{"compound": "adsorbed SiH4 on alpha-cristobalite SiO2(101), 4.9 single SiOH/nm²", "system": "undissociated, 0.61 molecules/nm²", "method": "CCSD(T)-corrected RPA+rSE//r2SCAN+rVV10", "remark": "not checked against measurements", "adsorption energy (negative if bound) [eV]": -0.19}
{"compound": "RuO4 adsorption on Si(100)-2×1 with a single Cl on each atom of every dimer", "system": "undissociated, 0.85 molecules/nm²", "method": "RPA+rSE@PBEsol//r2SCAN+rVV10", "remark": "not checked against measurements; at best metastable, as a reacted form is lower in r2SCAN+rVV10; a bond of the surface opens", "adsorption energy (negative if bound) [eV]": -2.36}
{"compound": "Ga2Cl6 adsorbed on hydroxylated α-Al2O3(0001) with 15.3 × 10¹⁴ bridging OH per cm²", "system": "undissociated, 0.73 molecules/nm²", "method": "rev-vdW-DF2//r2SCAN+rVV10", "remark": "not checked against measurements; partly dissociated, with a bond stretched by over 18%; at best metastable, as a reacted form is lower in r2SCAN+rVV10", "adsorption energy (negative if bound) [eV]": -2.30}
{"compound": "N2 adsorbate on Ru(0001) precovered with ethylcyclopentadienyl at an areal density of 1.9 nm⁻²", "system": "supercell area of 1.59 nm²", "method": "rev-vdW-DF2", "remark": "this method missed its lab check on clean surfaces", "adsorption energy (negative if bound) [eV]": -0.84}
{"compound": "Ti(OMe)4 adsorbed on hydroxylated monoclinic HfO2(-111), with 2.3 terminal OH and 2.3 bridging OH per nm²", "system": "coverage 0.76 per nm², intact", "method": "HSE06-D3//r2SCAN+rVV10", "remark": "not checked against measurements; counts from the monomer, though the vapour can be largely dimers; a bond of the surface opens", "adsorption energy (negative if bound) [eV]": -3.88}